DFT results

TiPdIn (space group P$\bar{6}$2m, #189) by r²SCAN (remark: doubtful) -> total magnetic moment per atom 0.2 Bohr magnetons per atom
AsP$_{5}$, ultrathin sheet by TASK (remark: doubtful) -> E$_{vac}$ − E$_{VBM}$ 5.3 eV
M'-LuTaO4 (space group P2/c), neutral O interstitial, 24-atom cell by HSE06@PBE -> theoretical largest energy gap near the Fermi level 5.942 eV, theoretical energy gap between occupied and unoccupied states 5.942 eV
HfRhCuZn (space group F-43m), (110) surface, 6.6 Å film by PBEsol -> electron work function 4.3 eV
La3Al5SnO14 (space group P321) by MACE-MPA-0 (machine-learned potential) -> enthalpy of formation -3.2 eV atom⁻¹
MgGaAlO$_{4}$ (space group C2/m, #12), neutral aluminum-site vacancy, 42-atom cell by r²SCAN -> net spin magnetization integrated over the cell 3 μ_B, maximum site-projected spin moment 0.686 μ_B
Nb$_{3}$Ni (space group Pm$\bar{3}$n, #223), cobalt at the nickel position, 1 in 8 by r2SCAN+rVV10 -> D(E) averaged from about 0.4 eV below to about 0.4 eV above E$_{F}$ 1.059 states/eV per atom
Hf4Ta3NbN4 (space group I4mm) by MACE-MPA-0 (machine-learned potential) -> enthalpy of formation -1.2 eV atom⁻¹
BaAu2InBi (space group I-4m2) by PET-OMat-S (machine-learned potential) -> lowest optical-branch frequency at the BZ center (negative for an imaginary mode) 31.43 cm^-1
BaIn (space group Cmcm, #63), (001) surface, 11.0 Å film by r²SCAN -> theoretical E$_{g}$ 0.0 eV
Nb5W2 (space group I4/mmm), (100) surface, 6.4 Å film by HSE06 -> electron work function 3.7 eV
titanium(II) oxide (space group P$\bar{6}$2m, #189), tantalum at the titanium position (6-fold site), 1 in 18 by r2SCAN+SOC -> D(E) averaged from about 0.4 eV below to about 0.4 eV above E$_{F}$ 0.356 states/eV per atom
zinc-blende aluminium arsenide (space group F$\bar{4}$3m, #216), neutral aluminum on the arsenic site, 54-atom cell by mBJ -> net spin magnetization integrated over the cell 2 μ_B, maximum site-projected spin moment 0.170 μ_B
Y$_{4}$SiAsS$_{2}$ (space group P2/m, #10) by PBEsol (remark: doubtful) -> D(E) averaged from about 0.4 eV below to about 0.4 eV above E$_{F}$ 0.243 states/eV per atom
ZrNi$_{8}$Zn$_{3}$ (space group P3m1, #156) by r²SCAN -> unit-cell edge length a 4.701 Å, c 7.660 Å
tungstia (space group P$\bar{4}$2$_{1}$m, #113) by HSE06 -> theoretical largest energy gap near the Fermi level 2.513 eV, theoretical energy gap between occupied and unoccupied states 2.513 eV; vs expt.: WO3 (phase not stated): band gap 2.8 eV (orthorhombic)